Relaxed structures from a DFT study of these cases:
- an O vacancy with added NH near the interface of amorphous SiO2 on amorphous InGaZnO4
- an O vacancy near the interface of amorphous SiO2 on amorphous InGaZnO4

They can include metastable forms and reference structures, such as a clean host or a free molecule. Learned potentials proposed many of the starting structures, and made any amorphous part.

A periodic cell (Ga20HIn20NO149Si35Zn20, charge +3, net moment 1 μB), relaxed in r2SCAN:
246
Lattice="11 0 0 0 11 0 0 0 26.3236" pbc="T T T"
O 6.885 4.531 0.014
Si 9.385 10.106 0.129
O 4.77 10.253 0.056
O 7.692 9.926 0.254
O 6.75 1.861 0.447
O 9.833 0.561 0.533
Zn 8.874 2.134 0.482
Zn 0.427 5.819 0.539
O 1.576 7.461 0.485
O 4.668 3.706 0.614
Ga 6.307 0.105 0.736
O 2.158 2.45 0.728
O 2.135 10.361 0.824
In 5.365 5.77 0.922
O 9.514 6.064 0.941
O 6.483 7.527 1.148
O 10.073 9.038 1.175
In 8.509 7.671 1.608
Ga 0.999 8.731 1.833
Zn 2.987 3.827 1.927
O 9.072 3.261 2.07
O 1.074 4.703 2.131
In 1.92 0.956 2.196
O 6.025 10.752 2.509
O 4.2 5.397 2.676
Zn 4.595 9.349 2.674
Ga 10.718 3.568 2.767
O 2.773 8.437 2.847
O 0.146 7.438 3.034
Zn 7.798 2.378 3.135
O 0.754 10.212 3.143
O 5.956 2.779 3.189
O 0.471 1.998 3.312
O 3.494 10.896 3.409
O 3.135 2.53 3.471
O 8.125 8.523 3.481
O 6.901 5.524 3.692
Ga 5.405 4.43 3.757
Zn 0.911 5.843 3.783
Zn 3.625 6.963 3.811
Zn 7.449 10.284 3.816
O 8.519 0.887 4.119
In 5.029 1.149 4.057
Ga 2.232 9.779 4.193
O 5.1 8.218 4.335
O 10.392 4.5 4.417
Zn 6.79 7.34 4.505
In 9.943 8.134 4.518
In 10.601 0.594 4.576
In 8.369 4.782 5
O 2.354 6.153 5.065
Ga 2.511 2.138 5.17
O 6.268 10.885 5.322
O 1.676 0.499 5.44
O 4.701 4.625 5.463
O 8.451 6.846 5.538
O 7.204 3.188 5.632
O 10.187 9.823 5.574
O 2.481 8.921 5.78
O 4.207 1.834 5.934
Zn 5.157 9.305 6.016
O 10.038 1.845 6.249
Zn 10.826 3.628 6.241
O 10.966 7.1 6.151
In 7.869 1.252 6.277
O 1.813 3.467 6.33
Ga 3.075 4.933 6.361
Ga 1.695 7.448 6.587
Ga 5.647 3.6 6.745
O 9.355 4.743 7.12
Ga 9.484 6.568 7.062
O 6.317 8.042 7.073
In 2.091 10.446 7.294
Zn 10.057 9.841 7.451
O 6.131 1.905 7.64
O 4.281 10.184 7.569
O 8.256 10.626 7.588
Ga 4.508 1.022 7.684
O 6.574 4.983 7.72
O 2.368 6.082 7.661
O 3.987 3.931 7.873
Ga 7.406 9.102 8.024
Zn 10.344 1.591 8.237
O 2.751 1.268 8.314
O 9.08 7.96 8.251
O 1.502 8.555 8.264
O 0.324 10.929 8.335
Ga 2.341 3.057 8.436
Zn 5.858 6.687 8.45
O 8.521 2.279 8.487
Ga 8.016 4.075 8.508
O 0.496 3.215 8.821
H 9.187 7.776 9.252
Ga 6.84 1.638 9.433
O 4.465 7.741 9.383
In 2.49 7.116 9.489
O 5.075 0.794 9.721
Zn 4.881 4.183 9.755
O 9.035 4.972 9.816
O 6.922 9.329 9.766
In 4.823 9.695 9.837
O 6.676 3.448 9.973
Zn 0.904 9.738 10.003
O 3.158 3.149 10.21
Ga 10.571 3.99 10.22
O 6.355 6.235 10.437
O 3.629 5.681 10.605
O 9.265 7.98 10.779
O 2.857 10.195 10.756
O 10.394 10.693 10.768
O 7.695 0.936 10.911
In 3.21 1.229 10.919
O 1.424 8.077 11.082
In 8.43 10.024 11.082
Ga 7.901 5.628 11.189
O 0.643 5.069 11.276
Ga 4.907 6.779 11.441
O 9.873 2.774 11.46
Zn 2.527 4.383 11.518
N 8.932 7.121 11.761
Ga 10.674 1.126 11.875
O 1.383 1.777 12.014
In 7.765 2.695 11.999
O 4.843 8.585 12.025
O 5.673 2.528 12.376
In 0.362 6.956 12.453
O 7.546 4.647 12.676
In 2.802 9.136 12.741
O 3.656 0.93 13.006
O 7.697 9.537 12.972
Zn 0.352 4.028 13.056
O 4.604 5.788 13.128
O 9.927 0.147 13.34
O 2.35 4.434 13.441
Si 5.103 1.507 13.53
O 2.3 7.1 13.456
Zn 8.582 7.903 13.597
O 10.508 8.508 13.605
Ga 5.83 9.234 13.566
O 6 0.159 13.679
O 10.383 5.595 13.696
O 1.382 10.366 13.79
Si 3.15 5.79 13.949
In 5.874 4.2 13.995
Zn 7.921 0.207 14.098
In 1.904 1.517 14.096
O 8.255 2.133 14.077
Si 10.823 10.001 14.108
O 10.931 2.568 14.155
O 6.622 7.723 14.361
O 4.115 9.277 14.509
O 4.983 2.49 14.783
Si 9.534 2.596 15.001
Si 9.83 5.549 15.226
O 8.682 6.718 15.356
O 9.21 4.094 15.508
O 3.475 5.717 15.519
O 6.443 5.279 15.568
Si 7.013 6.744 15.612
O 10.347 10.106 15.659
O 2.125 2.033 15.993
Si 4.087 9.718 16.101
O 0.079 5.815 16.18
O 9.759 1.616 16.259
O 5.421 10.609 16.274
O 7.915 10.854 16.384
O 2.776 10.565 16.488
Si 9.528 0.073 16.673
O 6.671 7.444 17.015
O 4.417 3.771 17.061
Si 3.618 5.155 17.054
O 4.24 8.475 17.096
Si 6.531 0.231 17.247
Si 2.496 1.032 17.19
O 6.329 1.826 17.375
O 2.115 4.984 17.639
Si 0.609 5.57 17.684
Si 5.296 7.53 17.887
O 3.819 1.451 18.035
Si 4.991 2.572 17.959
O 4.498 6.138 17.993
O 1.276 0.936 18.235
O 9.929 10.783 18.187
O 0.611 7.041 18.349
O 10.596 4.582 18.472
O 6.538 10.559 18.711
Si 10.922 0.738 19.075
O 10.07 2.1 19.271
O 5.797 8.113 19.315
O 5.412 3.136 19.419
O 2.657 8.135 19.647
Si 10.347 3.612 19.748
Si 1.214 7.408 19.79
Si 5.931 9.635 19.9
O 4.408 10.001 20.326
O 3.157 4.005 20.39
O 0.269 0.061 20.482
O 0.68 3.526 20.64
O 1.406 6.042 20.62
O 0.226 8.422 20.566
Si 4.735 3.885 20.67
O 9.132 4.171 20.691
O 5.265 5.408 20.874
Si 3.386 8.884 20.895
Si 1.816 4.556 21.078
O 6.801 9.791 21.242
Si 0.656 9.771 21.365
O 2.237 9.671 21.718
O 4.1 7.724 21.796
O 4.984 3.055 22.036
Si 5.033 6.437 22.098
Si 8.849 4.005 22.275
O 7.56 3.084 22.545
O 6.505 6.969 22.468
O 1.972 4.608 22.679
O 6.11 0.86 22.823
O 10.877 9.859 22.756
Si 6.797 10.399 22.764
O 8.931 8.071 22.895
Si 6.135 2.453 22.989
O 10.203 3.448 22.963
O 8.578 5.433 23.081
O 8.368 10.64 23.123
O 4.386 5.577 23.348
Si 7.883 6.914 23.262
Si 9.476 9.515 23.429
O 6.103 9.418 23.827
Si 2.94 5.025 23.882
O 5.802 2.849 24.539
Si 10.597 3.42 24.533
O 2.311 6.318 24.661
O 0.756 2.328 24.802
O 2.993 3.687 24.828
O 7.589 6.954 24.878
O 2.849 9.058 25.044
O 9.754 9.481 25.016
O 3 0.888 25.14
O 9.132 3.132 25.234
O 10.904 4.892 25.183
Si 2.26 2.342 25.422
In 8.703 5.221 25.58
Si 2.74 7.532 25.638
In 6.088 8.432 25.57
Si 3.166 10.433 25.879
Si 5.967 3.181 26.107
O 4.288 7.203 26.1

A periodic cell (Ga20HIn20NO149Si35Zn20, charge +2), relaxed in r2SCAN:
246
Lattice="11 0 0 0 11 0 0 0 26.3236" pbc="T T T"
O 6.896 4.522 0.014
O 4.779 10.248 0.041
Si 9.373 10.078 0.124
O 7.679 9.925 0.22
O 6.745 1.852 0.42
O 9.819 0.538 0.509
Zn 8.863 2.12 0.527
O 1.581 7.439 0.503
O 4.669 3.709 0.6
Zn 0.451 5.773 0.556
Ga 6.305 0.104 0.732
O 2.172 2.428 0.722
O 2.148 10.348 0.818
In 5.393 5.766 0.939
O 9.539 6.014 0.955
O 6.551 7.496 1.16
O 10.059 9.013 1.175
In 8.57 7.604 1.704
Zn 3.004 3.809 1.932
Ga 0.992 8.692 1.863
O 9.076 3.203 2.13
O 1.088 4.671 2.146
In 1.932 0.928 2.197
O 6.038 10.723 2.497
O 4.239 5.37 2.681
Zn 4.611 9.316 2.7
Ga 10.735 3.529 2.797
O 2.775 8.4 2.855
O 0.101 7.409 3.047
O 0.77 10.182 3.137
O 5.982 2.749 3.163
O 0.492 1.956 3.331
Zn 7.835 2.35 3.272
O 3.509 10.861 3.397
O 3.155 2.495 3.451
O 8.165 8.502 3.541
Ga 5.462 4.407 3.749
O 6.949 5.51 3.724
Zn 0.892 5.822 3.817
Zn 3.651 6.934 3.816
Zn 7.434 10.243 3.824
In 5.038 1.127 4.04
O 8.561 0.797 4.161
Ga 2.245 9.753 4.202
O 5.128 8.182 4.336
O 10.414 4.468 4.429
In 10.639 0.542 4.619
Zn 6.816 7.315 4.596
In 9.973 8.117 4.607
O 2.386 6.108 5.045
In 8.402 4.772 5.065
Ga 2.53 2.119 5.155
O 6.245 10.851 5.303
O 1.731 0.469 5.431
O 4.744 4.584 5.448
O 7.244 3.114 5.58
O 8.481 6.831 5.583
O 10.47 9.751 5.669
O 2.521 8.874 5.772
O 4.23 1.823 5.917
Zn 5.187 9.269 6.042
O 0.01 6.956 6.146
O 10.089 1.828 6.243
In 7.899 1.187 6.305
O 1.845 3.448 6.31
Zn 10.857 3.622 6.279
Ga 3.123 4.897 6.341
Ga 1.717 7.404 6.576
Ga 5.667 3.524 6.72
O 9.368 4.721 7.116
Ga 9.506 6.576 7.147
O 6.327 7.983 7.079
In 2.071 10.397 7.281
O 8.295 10.512 7.478
O 6.141 1.835 7.611
O 2.452 6.056 7.639
Zn 10.094 9.668 7.555
O 4.269 10.14 7.569
Ga 4.506 0.98 7.663
O 6.615 4.9 7.68
O 4.018 3.874 7.856
Ga 7.529 8.962 8.034
Zn 10.363 1.516 8.205
O 1.539 8.494 8.248
O 2.747 1.228 8.28
O 9.164 7.974 8.268
O 8.515 2.158 8.428
Ga 2.36 3.022 8.406
Zn 5.931 6.618 8.447
O 0.341 10.871 8.398
Ga 8.042 3.973 8.48
O 0.516 3.161 8.767
Ga 6.841 1.542 9.417
O 4.534 7.689 9.443
In 2.562 7.056 9.47
O 5.053 0.778 9.694
O 6.908 9.347 9.712
Zn 4.903 4.101 9.756
O 9.084 4.772 9.79
In 4.83 9.68 9.795
O 6.693 3.362 9.925
Zn 0.901 9.644 9.989
O 3.143 3.112 10.187
Ga 10.633 3.848 10.241
H 9.512 7.347 10.212
O 6.46 6.202 10.402
O 3.724 5.62 10.593
O 2.886 10.142 10.755
O 10.291 10.39 10.812
O 7.646 0.867 10.938
In 3.151 1.183 10.866
O 1.51 8.017 11.045
Ga 8.052 5.662 11.12
N 9.41 7.004 11.174
In 8.275 9.918 11.197
O 9.83 2.582 11.33
O 0.684 4.934 11.304
Ga 5 6.799 11.377
Zn 2.594 4.361 11.518
Ga 10.594 0.944 11.764
O 8.464 7.894 11.82
O 1.295 1.586 11.898
In 7.776 2.713 11.915
O 4.894 8.59 12.051
In 0.278 6.964 12.34
O 5.698 2.647 12.355
O 7.662 4.698 12.609
In 2.805 9.045 12.712
O 3.597 1.17 12.955
O 4.645 5.853 13.119
Zn 0.456 4.144 13.158
O 7.632 9.722 13.228
O 9.982 0.174 13.37
O 2.432 4.426 13.444
O 2.269 7.068 13.434
Si 5.052 1.662 13.511
O 10.484 8.485 13.623
Ga 5.792 9.299 13.632
O 5.848 0.268 13.698
O 10.357 5.649 13.703
Zn 8.55 8.082 13.801
O 1.403 10.285 13.8
In 5.969 4.296 13.924
Si 3.189 5.811 13.934
In 1.793 1.453 14.006
O 8.262 2.205 14.041
O 10.949 2.645 14.133
Si 10.822 9.981 14.106
Zn 7.758 0.371 14.206
O 6.589 7.778 14.469
O 4.079 9.286 14.528
O 5.031 2.64 14.768
Si 9.548 2.636 14.964
Si 9.821 5.583 15.229
O 8.678 6.749 15.414
O 9.217 4.119 15.516
O 3.487 5.763 15.518
O 6.459 5.29 15.582
Si 7.006 6.761 15.668
O 10.338 10.091 15.664
O 2.138 1.955 15.903
Si 4.069 9.701 16.123
O 9.765 1.622 16.204
O 0.077 5.831 16.182
O 5.408 10.595 16.295
O 7.899 10.89 16.4
Si 9.526 0.088 16.647
O 2.755 10.512 16.562
Si 3.614 5.171 17.039
O 4.399 3.783 17.058
O 6.69 7.406 17.106
O 4.258 8.451 17.102
Si 2.479 1.022 17.155
Si 6.511 0.232 17.267
O 6.305 1.825 17.383
O 2.11 4.987 17.623
Si 0.608 5.579 17.679
Si 4.964 2.58 17.945
Si 5.291 7.515 17.926
O 3.791 1.463 18.01
O 4.48 6.13 18.022
O 1.251 0.99 18.201
O 9.916 10.812 18.169
O 0.618 7.049 18.351
O 10.599 4.596 18.482
O 6.522 10.557 18.73
Si 10.916 0.758 19.056
O 10.059 2.113 19.28
O 5.387 3.135 19.412
O 5.764 8.114 19.358
O 2.657 8.143 19.662
Si 10.343 3.624 19.754
Si 1.214 7.414 19.793
Si 5.916 9.639 19.925
O 3.143 4.006 20.403
O 4.397 10.013 20.364
O 0.285 0.064 20.452
O 1.401 6.05 20.627
O 0.218 8.427 20.561
O 0.67 3.537 20.655
Si 4.723 3.883 20.668
O 9.128 4.176 20.699
O 5.254 5.405 20.875
Si 3.379 8.884 20.918
Si 1.808 4.566 21.091
O 6.798 9.796 21.259
Si 0.645 9.78 21.355
O 2.221 9.667 21.733
O 4.091 7.718 21.813
O 4.982 3.042 22.026
Si 5.029 6.43 22.105
Si 8.847 3.992 22.282
O 7.556 3.069 22.537
O 6.507 6.955 22.462
O 1.964 4.626 22.691
O 10.849 9.88 22.735
O 6.097 0.851 22.847
Si 6.784 10.388 22.787
O 8.927 8.064 22.881
Si 6.128 2.447 22.99
O 10.19 3.423 22.977
O 8.58 5.422 23.081
O 8.352 10.632 23.151
Si 7.884 6.904 23.259
O 4.389 5.562 23.35
Si 9.467 9.506 23.432
O 6.094 9.39 23.834
Si 2.947 5.01 23.896
O 5.798 2.868 24.529
Si 10.596 3.398 24.548
O 2.34 6.292 24.702
O 0.758 2.307 24.802
O 2.998 3.655 24.812
O 7.6 6.941 24.873
O 9.759 9.448 25.012
O 3.002 0.865 25.123
O 2.854 9.034 25.05
O 10.917 4.877 25.177
O 9.142 3.118 25.269
Si 2.264 2.317 25.42
In 8.713 5.214 25.588
In 6.134 8.432 25.604
Si 2.76 7.518 25.671
Si 3.175 10.416 25.877
Si 5.969 3.179 26.102
O 4.31 7.21 26.139

A periodic cell (Ga20HIn20NO149Si35Zn20, charge +2), relaxed in r2SCAN:
246
Lattice="11 0 0 0 11 0 0 0 26.3236" pbc="T T T"
O 6.888 4.567 0.018
Si 9.363 10.131 0.09
O 4.759 10.295 0.078
O 7.67 9.972 0.213
O 9.807 0.6 0.428
O 6.731 1.907 0.428
Zn 8.86 2.177 0.528
Zn 0.465 5.832 0.512
O 1.581 7.499 0.502
O 4.654 3.771 0.598
Ga 6.301 0.156 0.73
O 2.173 2.496 0.716
O 2.12 10.404 0.834
O 9.558 6.09 0.919
In 5.396 5.812 0.955
O 6.553 7.543 1.162
O 10.07 9.099 1.16
In 8.587 7.672 1.666
Ga 0.992 8.775 1.843
Zn 3 3.879 1.939
O 9.067 3.343 2.067
O 1.098 4.766 2.124
In 1.957 1.015 2.202
O 6.061 10.785 2.501
O 4.233 5.439 2.696
Zn 4.639 9.377 2.682
Ga 10.729 3.633 2.75
O 2.796 8.474 2.836
O 0.099 7.512 3.047
O 0.438 2.022 3.209
Zn 7.813 2.517 3.217
O 5.947 2.83 3.162
O 0.756 10.235 3.172
O 3.539 10.935 3.382
O 3.126 2.562 3.458
O 8.165 8.58 3.481
O 6.951 5.567 3.693
Ga 5.45 4.483 3.776
Zn 0.906 5.926 3.792
Zn 3.649 7.008 3.824
Zn 7.528 10.354 3.774
O 8.562 0.97 4.077
In 5.083 1.173 4.056
Ga 2.277 9.825 4.168
O 5.139 8.251 4.335
O 10.426 4.574 4.394
Zn 6.84 7.388 4.492
In 10.647 0.658 4.561
In 9.971 8.271 4.585
In 8.424 4.874 5.061
O 2.387 6.179 5.052
Ga 2.577 2.19 5.191
O 6.355 10.912 5.295
O 1.719 0.554 5.403
O 7.281 3.221 5.55
O 4.755 4.665 5.486
O 8.482 6.92 5.543
O 9.931 10.005 5.635
O 2.435 8.966 5.746
O 4.279 1.873 5.919
Zn 5.297 9.326 6.027
O 0.006 7.162 6.118
In 7.967 1.259 6.235
O 10.125 1.961 6.167
Zn 10.894 3.76 6.219
O 1.861 3.523 6.303
Ga 3.118 4.963 6.376
Ga 1.732 7.483 6.571
Ga 5.701 3.58 6.72
Ga 9.511 6.728 7.118
O 6.357 8.055 7.149
O 9.431 4.867 7.15
In 2.169 10.501 7.26
O 4.307 10.173 7.477
O 6.233 1.928 7.551
O 2.433 6.146 7.641
Zn 10.033 9.882 7.557
Ga 4.639 0.984 7.694
O 6.639 4.929 7.741
O 4.05 3.974 7.905
O 8.026 10.796 7.881
Zn 10.55 1.7 8.124
O 9.206 8.193 8.146
Ga 7.524 9.019 8.152
O 2.878 1.301 8.297
O 1.586 8.621 8.265
O 0.39 10.996 8.252
O 8.71 2.29 8.365
Zn 5.845 6.621 8.412
Ga 2.482 3.069 8.548
Ga 8.102 4.033 8.504
O 0.633 3.259 8.892
Ga 7.184 1.317 9.204
O 4.528 7.66 9.444
In 2.485 7.174 9.485
O 5.299 0.648 9.569
Zn 5.119 4.033 9.767
O 6.868 3.174 9.916
O 9.028 4.923 9.885
O 7.033 9.016 9.928
In 4.967 9.607 9.891
Zn 1.095 9.813 9.96
O 3.372 3.152 10.286
Ga 10.57 3.929 10.28
O 6.082 5.766 10.453
O 10.547 10.598 10.744
O 7.861 0.677 10.817
O 3.301 5.816 10.776
O 3.052 10.243 10.775
In 3.565 1.24 11.044
O 1.498 8.197 11.123
In 8.662 9.78 11.112
Ga 7.768 5.404 11.188
O 9.466 7.689 11.165
O 9.825 2.644 11.386
O 0.587 5.011 11.365
Ga 4.774 6.685 11.433
Zn 2.47 4.289 11.547
H 7.526 7.646 11.473
Ga 10.743 1.086 11.796
N 8.306 7.094 11.845
In 7.652 2.431 11.877
O 1.466 1.745 11.972
O 5.494 2.058 12.118
O 4.877 8.48 12.075
In 0.265 7.016 12.31
O 7.418 4.357 12.636
In 2.801 9.098 12.758
O 7.701 9.479 12.989
O 3.607 0.745 13.199
Zn 0.353 4.125 13.184
O 4.575 5.731 13.172
O 9.955 0.096 13.265
Si 5.086 1.358 13.541
O 2.331 4.377 13.501
O 2.231 7.052 13.461
Ga 5.823 9.156 13.617
O 10.267 5.671 13.669
Zn 8.534 7.825 13.706
O 10.429 8.44 13.67
O 5.995 0.046 13.819
O 1.349 10.282 13.826
Zn 7.949 0.123 14.022
O 8.213 2.036 14.012
Si 3.096 5.766 13.964
In 1.816 1.454 14.066
O 10.884 2.565 14.117
In 5.905 4.256 14.07
Si 10.782 9.945 14.1
O 6.606 7.733 14.533
O 4.083 9.186 14.557
O 5.12 2.496 14.657
Si 9.466 2.559 14.928
Si 9.782 5.523 15.213
O 9.12 4.066 15.409
O 3.439 5.723 15.544
O 8.671 6.694 15.504
O 10.268 10.114 15.638
O 6.424 5.282 15.685
Si 7.009 6.742 15.758
O 2.139 1.973 15.954
O 0.075 5.677 16.142
Si 4.037 9.655 16.133
O 9.686 1.615 16.223
O 5.339 10.584 16.339
O 7.857 10.82 16.432
O 2.722 10.493 16.547
Si 9.463 0.076 16.66
O 4.391 3.736 17.017
Si 3.593 5.126 17.055
O 4.215 8.418 17.137
Si 2.464 0.994 17.177
O 6.669 7.409 17.175
Si 6.478 0.199 17.273
O 6.283 1.799 17.393
O 2.096 4.928 17.655
Si 0.592 5.519 17.661
O 3.77 1.437 18.04
Si 4.944 2.552 17.953
O 4.464 6.084 18.037
Si 5.248 7.489 17.966
O 1.232 0.961 18.213
O 9.895 10.794 18.17
O 0.598 7.014 18.284
O 10.566 4.573 18.482
O 6.483 10.536 18.745
Si 10.887 0.744 19.056
O 10.034 2.1 19.281
O 5.35 3.144 19.407
O 5.704 8.095 19.401
O 2.616 8.125 19.628
Si 1.166 7.404 19.736
Si 10.318 3.609 19.76
Si 5.863 9.633 19.937
O 3.118 4.03 20.419
O 4.339 10.01 20.355
O 0.246 0.062 20.459
O 0.167 8.426 20.49
O 1.336 6.047 20.587
O 0.649 3.529 20.66
Si 4.698 3.892 20.67
O 9.101 4.17 20.695
O 5.247 5.407 20.87
Si 3.329 8.866 20.892
Si 1.769 4.582 21.087
Si 0.597 9.755 21.326
O 6.736 9.807 21.274
O 2.167 9.629 21.713
O 4.042 7.706 21.792
O 4.961 3.052 22.026
Si 5.002 6.439 22.091
Si 8.82 4 22.279
O 7.537 3.071 22.538
O 6.469 6.981 22.459
O 1.922 4.686 22.687
O 10.811 9.85 22.711
Si 6.744 10.406 22.796
O 6.064 0.87 22.872
O 8.887 8.068 22.861
Si 6.104 2.467 22.998
O 10.173 3.446 22.968
O 8.54 5.432 23.069
O 8.319 10.638 23.142
O 4.365 5.577 23.339
Si 7.846 6.912 23.251
Si 9.428 9.505 23.415
O 6.053 9.416 23.848
Si 2.919 5.05 23.888
O 5.78 2.909 24.533
Si 10.583 3.433 24.538
O 2.332 6.337 24.706
O 0.744 2.342 24.801
O 2.979 3.693 24.795
O 7.574 6.961 24.865
O 9.725 9.449 24.995
O 2.989 0.907 25.136
O 2.85 9.084 25.063
O 10.912 4.913 25.158
O 9.126 3.164 25.256
Si 2.25 2.362 25.418
In 8.706 5.25 25.587
In 6.125 8.463 25.611
Si 2.76 7.564 25.672
Si 3.161 10.463 25.895
Si 5.954 3.231 26.104
O 4.308 7.249 26.141

A periodic cell (Ga20HIn20NO149Si35Zn20, charge +2), relaxed in r2SCAN:
246
Lattice="11 0 0 0 11 0 0 0 26.3236" pbc="T T T"
O 6.884 4.551 0.017
Si 9.358 10.104 0.119
O 4.765 10.276 0.069
O 7.663 9.954 0.217
O 6.739 1.888 0.441
O 9.8 0.565 0.504
O 1.578 7.47 0.512
Zn 8.86 2.154 0.552
O 4.66 3.74 0.611
Zn 0.444 5.81 0.569
Ga 6.299 0.138 0.736
O 2.171 2.469 0.745
O 2.129 10.382 0.84
In 5.388 5.796 0.946
O 9.534 6.049 0.976
O 6.56 7.517 1.159
O 10.048 9.045 1.175
In 8.568 7.633 1.747
Ga 0.986 8.738 1.867
Zn 3.007 3.852 1.955
O 9.078 3.254 2.143
In 1.93 0.972 2.219
O 1.09 4.724 2.17
O 6.039 10.784 2.508
O 4.244 5.415 2.697
Zn 4.61 9.373 2.697
Ga 10.734 3.584 2.815
O 2.763 8.451 2.861
O 0.088 7.462 3.057
O 5.984 2.824 3.191
O 0.759 10.224 3.17
O 0.486 2.005 3.333
Zn 7.834 2.415 3.294
O 3.509 10.912 3.415
O 3.157 2.541 3.478
O 8.156 8.557 3.571
Ga 5.472 4.483 3.787
O 6.949 5.593 3.777
Zn 0.89 5.885 3.84
Zn 3.656 6.987 3.814
Zn 7.44 10.308 3.828
In 5.037 1.193 4.053
O 8.568 0.862 4.18
Ga 2.25 9.792 4.21
O 5.117 8.249 4.322
O 10.418 4.52 4.454
In 10.65 0.605 4.64
In 9.977 8.2 4.619
Zn 6.809 7.392 4.7
In 8.413 4.833 5.096
O 2.4 6.17 5.058
Ga 2.547 2.183 5.192
O 6.255 10.923 5.308
O 1.739 0.536 5.455
O 4.752 4.661 5.489
O 7.258 3.18 5.601
O 8.517 6.879 5.607
O 10.403 9.835 5.713
O 2.5 8.937 5.795
O 4.255 1.913 5.951
Zn 5.162 9.35 6.01
O 0.019 7.02 6.122
In 7.922 1.248 6.316
O 10.103 1.898 6.259
O 1.857 3.506 6.338
Zn 10.873 3.694 6.304
Ga 3.116 4.964 6.369
Ga 1.712 7.461 6.586
Ga 5.677 3.576 6.742
O 6.371 8.021 6.936
O 9.396 4.783 7.19
Ga 9.547 6.631 7.157
In 2.075 10.474 7.304
O 4.252 10.225 7.521
O 6.182 1.891 7.623
Zn 10.096 9.777 7.615
O 8.267 10.593 7.566
Ga 4.535 1.048 7.694
O 6.626 4.953 7.718
O 2.341 6.072 7.659
O 4.037 3.985 7.909
Ga 7.53 8.976 7.966
Zn 10.415 1.626 8.224
O 2.78 1.324 8.333
Zn 5.822 6.648 8.329
O 9.192 8.024 8.292
O 1.468 8.561 8.265
O 0.368 10.974 8.421
O 8.575 2.248 8.462
Ga 2.398 3.123 8.478
Ga 8.048 4.047 8.557
O 0.544 3.273 8.829
O 4.449 7.732 9.105
Ga 6.916 1.506 9.408
In 2.523 7.132 9.461
O 6.854 9.233 9.644
O 5.112 0.755 9.669
In 4.807 9.644 9.715
Zn 4.99 4.214 9.809
O 6.742 3.321 9.948
O 9.009 4.954 9.906
H 9.807 7.485 9.935
Zn 0.919 9.689 10.025
O 3.249 3.179 10.249
Ga 10.567 3.962 10.256
O 6.143 5.977 10.433
O 3.507 5.782 10.707
O 2.93 10.173 10.704
In 3.21 1.209 10.846
O 10.271 10.384 10.777
O 7.726 0.78 10.915
O 9.935 7.377 10.906
O 1.579 8.097 11.122
In 8.283 9.732 11.091
Ga 7.834 5.778 11.179
O 9.835 2.628 11.328
O 0.658 4.973 11.344
N 8.573 7.501 11.487
Zn 2.55 4.354 11.56
Ga 4.868 6.678 11.582
Ga 10.566 0.948 11.714
O 1.3 1.555 11.868
In 7.762 2.689 11.877
O 4.87 8.504 12.02
O 5.697 2.539 12.364
In 0.455 6.942 12.424
O 7.591 4.661 12.617
In 2.831 9.097 12.701
O 3.614 1.025 12.957
Zn 0.365 4.077 13.121
O 7.666 9.544 13.109
O 4.618 5.68 13.2
O 9.944 0.135 13.323
Si 5.077 1.529 13.506
O 2.347 4.383 13.493
O 2.342 7.048 13.488
Zn 8.561 7.821 13.499
O 5.921 0.152 13.644
O 10.471 8.449 13.553
Ga 5.824 9.208 13.592
O 10.348 5.651 13.664
O 1.37 10.266 13.775
Zn 7.872 0.255 14.006
In 1.795 1.427 13.98
O 8.231 2.154 14.017
In 6.001 4.147 14.004
Si 3.157 5.727 14
O 10.917 2.574 14.104
Si 10.79 9.939 14.064
O 6.567 7.619 14.316
O 4.105 9.251 14.502
O 5.032 2.484 14.784
Si 9.518 2.584 14.94
Si 9.814 5.554 15.199
O 8.671 6.718 15.352
O 9.206 4.086 15.454
O 6.472 5.23 15.611
O 3.456 5.719 15.572
Si 7.003 6.713 15.6
O 10.311 10.059 15.619
O 2.127 1.948 15.875
Si 4.065 9.681 16.096
O 9.741 1.587 16.188
O 0.07 5.77 16.165
O 5.395 10.578 16.281
O 7.888 10.842 16.388
O 2.743 10.499 16.498
Si 9.504 0.047 16.621
O 6.654 7.435 16.995
Si 2.471 1.001 17.118
O 4.387 3.752 17.074
Si 3.604 5.141 17.089
O 4.222 8.434 17.088
Si 6.511 0.211 17.241
O 6.302 1.805 17.378
O 2.097 4.973 17.673
Si 0.584 5.545 17.679
Si 4.956 2.538 17.95
Si 5.29 7.508 17.881
O 3.781 1.423 17.986
O 4.5 6.114 18.026
O 9.921 10.775 18.139
O 1.245 0.965 18.165
O 0.563 7.021 18.336
O 10.578 4.558 18.478
O 6.513 10.552 18.715
Si 10.914 0.727 19.026
O 10.059 2.08 19.268
O 5.792 8.101 19.307
O 5.357 3.087 19.425
O 2.616 8.108 19.631
Si 10.335 3.587 19.756
Si 1.168 7.391 19.775
Si 5.903 9.623 19.895
O 4.37 9.973 20.304
O 0.29 0.038 20.424
O 3.135 4.018 20.419
O 1.353 6.03 20.615
O 0.184 8.409 20.55
O 0.665 3.511 20.658
Si 4.714 3.863 20.676
O 9.12 4.136 20.701
O 5.276 5.375 20.872
Si 3.356 8.851 20.875
Si 1.786 4.559 21.096
O 6.754 9.793 21.249
Si 0.631 9.759 21.338
O 2.208 9.63 21.709
O 4.083 7.691 21.763
O 4.965 3.033 22.041
Si 5.029 6.417 22.085
Si 8.836 3.987 22.288
O 6.497 6.962 22.453
O 7.545 3.067 22.555
O 1.942 4.643 22.697
O 10.841 9.879 22.721
Si 6.764 10.386 22.776
O 6.082 0.851 22.858
O 8.92 8.067 22.878
Si 6.115 2.447 23.005
O 10.181 3.433 22.995
O 8.569 5.428 23.061
O 8.338 10.63 23.119
Si 7.875 6.905 23.249
O 4.376 5.567 23.337
Si 9.456 9.513 23.42
O 6.084 9.392 23.834
Si 2.933 5.034 23.895
O 5.784 2.873 24.544
Si 10.585 3.429 24.566
O 2.339 6.326 24.698
O 0.747 2.339 24.832
O 2.986 3.687 24.823
O 7.591 6.947 24.863
O 9.739 9.475 25.004
O 2.991 0.897 25.149
O 2.843 9.068 25.068
O 10.907 4.912 25.188
O 9.133 3.154 25.291
Si 2.255 2.352 25.442
In 8.707 5.248 25.609
In 6.142 8.451 25.608
Si 2.755 7.546 25.677
Si 3.163 10.447 25.899
Si 5.96 3.207 26.113
O 4.306 7.239 26.145
